Calculated properties

[HSE] MgZrPd2 in P4/mmm, (110) surface, 9.1 Å film: calculated energy gap = 0.00 eV
[MACE-MPA-0 (machine-learned potential)] Nb8ReWMo2 in C2/m: atomic volume = 17.2 Å3/atom